Computed values

r2SCAN+rVV10 predicts that NaH4PO8S in P2_1, No. 4 has an electron mass within layers of 0.52 m_e, an electron density of states mass of 0.53 m_e, an effective density of conduction states at 300 K of 9.6e+18 per cm³, a distance to the next conduction band of 1.83 eV, a hole mass of 19 m_e and a hole mass within layers of 13 m_e.

r2SCAN+rVV10 predicts that CdSb2Se4 in C2/m has an electron mass within layers of 0.20 m_e, an electron density of states mass of 0.36 m_e, an effective density of conduction states at 300 K of 5.5e+18 per cm³, a distance to the next conduction band of 0.71 eV, a hole mass of 0.60 m_e and a hole mass within layers of 0.60 m_e.

r2SCAN+rVV10 predicts that C6H8AgBrN2 in P2_1/c, No. 14 has an electron mass within layers of 4.1 m_e, an electron density of states mass of 3.8 m_e, an effective density of conduction states at 300 K of 1.8e+20 per cm³, a distance to the next conduction band of 0.00 eV, a hole mass of 7.6 m_e and a hole mass within layers of 5.9 m_e.

r2SCAN+rVV10 predicts that ordered CuI0.5Cl1.5 in Pm, No. 6 has an electron mass within layers of 13 m_e, an electron density of states mass of 10 m_e, an effective density of conduction states at 300 K of 8.2e+20 per cm³, a distance to the next conduction band of its spin of 0.01 eV, a hole mass of 1.1 m_e and a hole mass within layers of 0.85 m_e.

r2SCAN+rVV10 predicts that BaO2F3 in P-1, No. 2 has an electron mass within layers of 37 m_e, an electron density of states mass of 24 m_e, an effective density of conduction states at 300 K of 3e+21 per cm³, a distance to the next conduction band of its spin of 0.01 eV, a hole mass of 8.7 m_e and a hole mass within layers of 5.8 m_e.

r2SCAN+rVV10 gives TmNaBr4 in P2/m, No. 10 an electron mass within layers of 0.70 m_e, an electron density of states mass of 2.8 m_e, an effective density of conduction states at 300 K of 1.2e+20 per cm³, a distance to the next conduction band of 1.43 eV, a hole mass of 2.0 m_e and a hole mass within layers of 2.5 m_e.

r2SCAN+rVV10 predicts that IO3 in P-1, No. 2 has an electron mass within layers of 0.50 m_e, an electron density of states mass of 1.7 m_e, an effective density of conduction states at 300 K of 5.4e+19 per cm³, a distance to the next conduction band of 0.14 eV, a hole mass of 4.7 m_e and a hole mass within layers of 4.2 m_e.

r2SCAN+rVV10 predicts that ZrHg3Se2Br6 in P2_1/c, No. 14 has an electron mass within layers of 0.87 m_e, an electron density of states mass of 1.6 m_e, an effective density of conduction states at 300 K of 5.3e+19 per cm³, a distance to the next conduction band of 0.00 eV, a hole mass of 2.5 m_e and a hole mass within layers of 4.1 m_e.

r2SCAN+rVV10 predicts that InSI in P21/c has an electron mass within layers of 0.30 m_e, an electron density of states mass of 0.29 m_e, an effective density of conduction states at 300 K of 3.9e+18 per cm³, a distance to the next conduction band of 0.06 eV, a hole mass of 1.8 m_e and a hole mass within layers of 1.6 m_e.

r2SCAN+rVV10 gives AlAuTe2 in Pccm, No. 49 an electron mass within layers of 0.28 m_e, an electron density of states mass of 0.35 m_e, an effective density of conduction states at 300 K of 5.1e+18 per cm³, a distance to the next conduction band of 0.78 eV, a hole mass of 0.54 m_e and a hole mass within layers of 0.52 m_e.

r2SCAN+rVV10 predicts that Se2O2F2 in C2, No. 5 has an electron mass within layers of 1.3 m_e, an electron density of states mass of 2.7 m_e, an effective density of conduction states at 300 K of 1.1e+20 per cm³, a distance to the next conduction band of 1.49 eV, a hole mass of 0.96 m_e and a hole mass within layers of 0.70 m_e.

r2SCAN+rVV10 gives UDySe4 in C2/m, No. 12 an electron mass within layers of 5.5 m_e, an electron density of states mass of 6.5 m_e, an effective density of conduction states at 300 K of 4.2e+20 per cm³, a distance to the next conduction band of its spin of 0.03 eV, a hole mass of 1.1 m_e and a hole mass within layers of 0.85 m_e.

r2SCAN+rVV10 predicts that GdPSe2S2 in P-1 has an electron mass within layers of 0.88 m_e, an electron density of states mass of 1.8 m_e, an effective density of conduction states at 300 K of 6e+19 per cm³, a distance to the next conduction band of its spin of 0.28 eV, a hole mass of 1.5 m_e and a hole mass within layers of 1.2 m_e.

r2SCAN+rVV10 gives C8H10Cd2N4O10S in P-1, No. 2 an electron mass within layers of 5.7 m_e, an electron density of states mass of 6.7 m_e, an effective density of conduction states at 300 K of 4.4e+20 per cm³, a distance to the next conduction band of 0.00 eV, a hole mass of 19 m_e and a hole mass within layers of 13 m_e.

r2SCAN+rVV10 gives MgPu2I6 in C2/m an electron mass within layers of 6.1 m_e, an electron density of states mass of 7.2 m_e, an effective density of conduction states at 300 K of 4.9e+20 per cm³, a distance to the next conduction band of its spin of 0.00 eV, a distance to the conduction bottom of the other spin of 1.00 eV and a hole mass of 12 m_e.

r2SCAN+U+rVV10 predicts that Co2NiO6 in C2/m, No. 12 has an electron mass within layers of 4.5 m_e, an electron density of states mass of 9.3 m_e, an effective density of conduction states at 300 K of 7.1e+20 per cm³, a distance to the next conduction band of its spin of 0.05 eV, a hole mass of 2.3 m_e and a hole mass within layers of 2.6 m_e.

r2SCAN+rVV10 gives TbBr2Cl in C2/m, No. 12 an electron mass within layers of 1.2 m_e, an electron density of states mass of 2.7 m_e, an effective density of conduction states at 300 K of 1.1e+20 per cm³, a distance to the next conduction band of 0.06 eV, a hole mass of 1.9 m_e and a hole mass within layers of 2.8 m_e.

r2SCAN+rVV10 gives TeSe2 in P1, No. 1 an electron mass within layers of 0.40 m_e, an electron density of states mass of 0.89 m_e, an effective density of conduction states at 300 K of 2.1e+19 per cm³, a distance to the next conduction band of 0.56 eV, a hole mass of 0.84 m_e and a hole mass within layers of 0.72 m_e.

r2SCAN+U+rVV10 predicts that MnH2Cl2 in C2/m, No. 12 has an electron mass within layers of 1.2 m_e, an electron density of states mass of 3.3 m_e, an effective density of conduction states at 300 K of 1.5e+20 per cm³, a distance to the next conduction band of its spin of 0.93 eV, a distance to the conduction bottom of the other spin of 1.00 eV and a hole mass of 2.8 m_e.

r2SCAN+rVV10 predicts that NaSbBr4 in C2, No. 5 has an electron mass within layers of 0.56 m_e, an electron density of states mass of 2.5 m_e, an effective density of conduction states at 300 K of 9.9e+19 per cm³, a distance to the next conduction band of 0.57 eV, a hole mass of 2.2 m_e and a hole mass within layers of 1.9 m_e.

r2SCAN+rVV10 predicts that VOF3 in Pm, No. 6 has an electron mass within layers of 7.1 m_e, an electron density of states mass of 15 m_e, an effective density of conduction states at 300 K of 1.5e+21 per cm³, a distance to the next conduction band of 0.07 eV, a hole mass of 4.4 m_e and a hole mass within layers of 3.9 m_e.

r2SCAN+rVV10 gives Al2GaBiS6 in C2/c, No. 15 an electron mass within layers of 0.55 m_e, an electron density of states mass of 1.1 m_e, an effective density of conduction states at 300 K of 2.8e+19 per cm³, a distance to the next conduction band of 0.45 eV, a hole mass of 2.4 m_e and a hole mass within layers of 2.7 m_e.

r2SCAN+rVV10 gives RbMgPO4·6H2O in Pmn21 an electron mass within layers of 0.50 m_e, an electron density of states mass of 0.50 m_e, an effective density of conduction states at 300 K of 8.8e+18 per cm³, a distance to the next conduction band of 1.13 eV, a hole mass of 20 m_e and a hole mass within layers of 47 m_e.

r2SCAN+rVV10 predicts that LuBr2Cl in C2/m, No. 12 has an electron mass within layers of 1.1 m_e, an electron density of states mass of 2.5 m_e, an effective density of conduction states at 300 K of 9.8e+19 per cm³, a distance to the next conduction band of 0.09 eV, a hole mass of 1.6 m_e and a hole mass within layers of 2.0 m_e.

r2SCAN+rVV10 predicts that C14H11O4Rb in C2/c, No. 15 has an electron mass within layers of 2.8 m_e, an electron density of states mass of 2.7 m_e, an effective density of conduction states at 300 K of 1.1e+20 per cm³, a distance to the next conduction band of 0.02 eV, a hole mass of 2.6 m_e and a hole mass within layers of 1.8 m_e.

r2SCAN+rVV10 predicts that SrHPO3·H2O in P2_1/c, No. 14 has an electron mass within layers of 1.4 m_e, an electron density of states mass of 1.8 m_e, an effective density of conduction states at 300 K of 6.3e+19 per cm³, a distance to the next conduction band of 0.44 eV, a hole mass of 8.8 m_e and a hole mass within layers of 6.5 m_e.

r2SCAN+rVV10 gives C10H8Cl2Cu2N2 in P21/c an electron mass within layers of 5.5 m_e, an electron density of states mass of 4.4 m_e, an effective density of conduction states at 300 K of 2.3e+20 per cm³, a distance to the next conduction band of 0.00 eV, a hole mass of 16 m_e and a hole mass within layers of 11 m_e.

r2SCAN+U+rVV10 gives MnPbGe2Cl8 in P-1, No. 2 an electron mass within layers of 1.8 m_e, an electron density of states mass of 4.4 m_e, an effective density of conduction states at 300 K of 2.3e+20 per cm³, a distance to the next conduction band of its spin of 0.02 eV, a hole mass of 4.8 m_e and a hole mass within layers of 11 m_e.

r2SCAN+rVV10 gives CuClF4 in P2/c, No. 13 an electron mass within layers of 32 m_e, an electron density of states mass of 19 m_e, an effective density of conduction states at 300 K of 2.1e+21 per cm³, a distance to the next conduction band of its spin of 0.00 eV, a hole mass of 20 m_e and a hole mass within layers of 15 m_e.

r2SCAN+rVV10 gives BiAsO3 in P2_1/c, No. 14 an electron mass within layers of 0.71 m_e, an electron density of states mass of 0.98 m_e, an effective density of conduction states at 300 K of 2.4e+19 per cm³, a distance to the next conduction band of 0.00 eV, a hole mass of 1.5 m_e and a hole mass within layers of 1.6 m_e.

r2SCAN+U+rVV10 predicts that MnCo5MgO12 in P1, No. 1 has an electron mass within layers of 37 m_e, an electron density of states mass of 18 m_e, an effective density of conduction states at 300 K of 1.9e+21 per cm³, a distance to the next conduction band of its spin of 0.06 eV, a hole mass of 5.4 m_e and a hole mass within layers of 3.7 m_e.

r2SCAN+rVV10 gives Au2NaPSe4 in I222, No. 23 an electron mass within layers of 1.1 m_e, an electron density of states mass of 1.1 m_e, an effective density of conduction states at 300 K of 3e+19 per cm³, a distance to the next conduction band of 1.34 eV, a hole mass of 0.60 m_e and a hole mass within layers of 0.65 m_e.